r²SCAN run on WMn2 [Fd-3m], Ti substituting for Mn, 1 in 16 finished: density of electronic states g(E) within roughly 0.4 eV on either side of the Fermi level = 1.252 states/eV per atom
rev-vdW-DF2 run on tetragonal RhSn₂ [I4/mcm], (101) surface plane, 6.4 Å thin film finished: density of electronic states g(E) within roughly 0.2 eV on either side of the Fermi level = 0.505 states/eV per atom